{"formula": "ordered Rb2In0.5Ga2.5", "sg": "Imm2", "xc": "PET-OMat-S (machine-learned potential)", "largest normal-mode wavenumber at the simulation cell's Brillouin-zone center [cm-1]": 227.8}
{"formula": "ordered InSe1.25S0.75", "sg": "Cm", "xc": "r2SCAN+D3(BJ)", "largest normal-mode wavenumber at the simulation cell's Brillouin-zone center [cm-1]": 379.9, "energy of mixing ΔE_mix (reference states: InSe2 and InS2, both in space group C2/m) [meV/atom]": 13.18}